Computed values

Crystal; Symmetry; System; Theory; Remark; Result
gaseous MnBr(CO)3⁻; -; doublet, anion of: bromotricarbonylmanganese; r2SCAN-D4//ωB97X-D3(BJ); -; E_elec(S = 3/2) − E_elec(S = 1/2) 0.60 eV
gaseous ReI3⁻; -; sextet, anion of: rhenium triiodide; PBE0-D3(BJ)//ωB97X-D3(BJ); -; quartet-state electronic energy with respect to the sextet state 0.63 eV
amorphous oxide with a metal composition of In:Ga:Zn = 1:4:1; -; "O atom (bonded to 1 In and 2 Ga; 2.63 Å from the defect) at interstitial H (charge -1; as a hydroxyl; nearest metals Ga at 2.4 Å, Ga at 2.5 Å, Ga at 2.9 Å, In at 3.1 Å and Ga at 3.3 Å)"; HSE06 on r2SCAN geometries; "such values missed their lab check; a learned potential made the glass; metals trap two of the electrons, and in HSE06 such forms are almost never as stable as charge +1"; ¹⁷O NMR quadrupolar coupling parameter C_Q 5.65 MHz
the gas-phase dissociative ionization e⁻ + As(O)H → AsH⁺ + O + 2 e⁻; -; -; B2GP-PLYP-D3(BJ)//ωB97X-D3(BJ); not checked against measurements; 0 K thermochemical threshold energy 14.09 eV
OH⁻-mediated Si–O bond scission in the SiO2 model cluster Si(OSiH3)2Cl-OSiH3 in water; -; 3 further explicit waters, etchant at 1 mol/L, associative path; LC-ωPBE-D3(BJ)/SMD//B3LYP-D4; this method missed its lab check; "ΔG‡(25 °C, largest rise from reactants or any earlier minimum) 65.4 kJ mol⁻¹; log10 k (Eyring, per bond, k in s⁻¹, 25 °C, 1 M etchant) 1.3"
In(NCO)3⁻(g) → In(NCO)2(g) + NCO⁻(g); -; -; ωB97M-V//ωB97X-D3(BJ); not checked against measurements; dissociation energy (T = 0 K) 2.83 eV
free-standing ZrO2 slab (parent phase: tetragonal P42/nmc, orientation: (110), cation layers: 7); -; indexed on a 3.6 × 3.6 × 5.2 Å cell, bare; r2SCAN+rVV10; "not checked against measurements; it may have no barrier to the lower form; only metastable"; "interlayer spacing between cation layers 1 and 2 (numbered from the surface, averaged over both faces) 2.609 Å; interlayer spacing between cation layers 2 and 3 (numbered from the surface, averaged over both faces) 2.573 Å; interlayer spacing between cation layers 3 and 4 (numbered from the surface, averaged over both faces) 2.558 Å"
amorphous indium-gallium oxide (2:1 In:Ga); -; "In atom (bonded to 5 O; 3.98 Å from the defect) at an O vacancy holding two H (charge 0; as two H on metals; the missing O was bonded to 4 In; nearest metals In at 2.1 Å, In at 2.2 Å, In at 2.6 Å, In at 2.6 Å and In at 3.5 Å)"; HSE06 on r2SCAN geometries; "such values missed their lab check, which had only other elements; a learned potential made the glass"; ¹¹⁵In quadrupole coupling C_Q (eQV_zz/h) 291 MHz
model SiOCH: methylated a-SiO2, 2.8 Si-CH3 nm⁻², 1.4 OH nm⁻²; -; benzotriazole adsorbed, 1.45 nm² cell, gas at 10 Pa; transition-state theory on rev-vdW-DF2//r2SCAN+rVV10; "not checked against measurements; one patch of a glass that a learned potential made; the slab may have a lower form"; lg θeq for molecular adsorption at 250 °C, with no reactions considered -5.6
corundum (aluminum oxide); -; pair made of an O vacancy defect and H in an interstitial position (Vac_O–H_i), in its lowest form at each charge; DD-r2SCAN; not checked against measurements; "relaxation volume in charge state -1 with the Fermi level at the valence band maximum 4.3 Å^3; relaxation volume in charge state -1 with the Fermi level at the conduction band minimum -3.7 Å^3; formation energy shift per percent of tensile biaxial (001) strain, q = -1, at EF = EV -294 meV/%; lowest slope of formation energy vs. tensile strain among defect orientations, uniaxial stress along [100], charge -1, Fermi level at the valence band maximum -162 meV/%; max. dE_f/dε over orientations (uniaxial stress ∥ [100], tensile ε > 0, q = -1, EF = E_VBM) -14 meV/%"
the gas-phase reaction InHMe2 → InMe2 + H; -; -; ωB97M(2)//PBE0-D3(BJ); not checked against measurements; bond dissociation enthalpy at 298 K 298.6 kJ mol⁻¹
Ti2Sn3; Cmce; r2SCAN structure, axes a < c < b; LAK; -; average Fermi velocity 3.64 ×10⁵ m/s